At the DD-PBE0 on HSE06 geometries level, La_Hf-F_O in zircon-type HfSiO4 (charge -1, spin 1/2, about Cs symmetry, nucleus: F with 1 Si at 1.85 Å, 1 Hf at 2.37 Å and 1 La at 2.42 Å, part of the defect, 1.85 Å from the atom with the most spin) (remark: this charge is never the stable one) shows an a_iso(¹⁹F) of -4.86 MHz, a ¹⁹F axial hyperfine parameter (A∥ − a_iso)/2 of 1.54 MHz and an atomic spin population (Voronoi partitioning) of -0.001 electrons.